Computed values

Compound  Space group  Functional  Occupied Se 4p band centre relative to E_F [eV]
CsEuMgSe3  No. 63  r2SCAN+rVV10  -1.54